## Ca2LaAg2Ga7 (R-3m), on the lattice of Ca2LaAg2Al7
rVV10 results
density of electronic states g(E) within roughly 0.4 eV on either side of the Fermi level: 0.397 states/eV per atom

## Cu6Sn5 (C2/c)
SG4 results
density of electronic states g(E) within roughly 0.4 eV on either side of the Fermi level: 0.327 states/eV per atom

## VCrC (P-31m)
hybrid DFT (HSE06) results
density of electronic states g(E) within roughly 0.4 eV on either side of the Fermi level: 0.405 states/eV per atom

## Mn2IrCo2PdAl2 (P-4m2)
DFT (r2SCAN) results
density of electronic states g(E) within roughly 0.4 eV on either side of the Fermi level: 0.362 states/eV per atom
near-EF spin polarization: 38.49 %
largest atomic spin magnetic moment: 3.459 Bohr magnetons

## MnH2 (I4/mmm), under 10 GPa pressure
hybrid DFT (HSE06) results
remark: not the ground state
density of electronic states g(E) within roughly 0.4 eV on either side of the Fermi level: 0.200 states/eV per atom
largest atomic spin magnetic moment: 2.522 Bohr magnetons

## FeCu3F7 (Cmmm)
DFT (PBEsol) results
remark: doubtful: the cells may be in different spin or electronic states, so their differences needn't come from the stated change
density of electronic states g(E) within roughly 0.4 eV on either side of the Fermi level: 0.666 states/eV per atom
near-EF spin polarization: -79.63 %
largest atomic spin magnetic moment: 3.977 Bohr magnetons

## γ-GeTe (Pnma), at 4 GPa
r2SCAN+rVV10 results
density of electronic states g(E) within roughly 0.4 eV on either side of the Fermi level: 0.161 states/eV per atom

## Tl-2212 (Ba2CaCu2Tl2O8)
DFT (PBEsol) results
density of electronic states g(E) within roughly 0.4 eV on either side of the Fermi level: 0.152 states/eV per atom